DFT results

Formula; Symmetry; Method; Surface energy per unit area [J m⁻²]
(01-12)-oriented rhombohedral Mo3TiC4 surface; R3m, no. 160; r2SCAN meta-GGA; 3.2